{"compound": "chalcopyrite magnesium silicon nitride", "space_group": "No. 122", "method": "HSE", "magnetic moment [μB per atom]": 0.00}
{"compound": "H4OGe2Br2", "space_group": "No. 160", "method": "r2SCAN+rVV10", "energy above competing phases [meV/atom]": 72}
{"compound": "Tc2TiSc", "space_group": "No. 225", "method": "isotropic Eliashberg theory in r2SCAN", "superconducting temperature by isotropic Eliashberg theory in r2SCAN [K]": 5.0}
{"compound": "PdSeS", "space_group": "No. 156", "method": "r2SCAN+rVV10", "volume [Å³ per atom]": 18.6}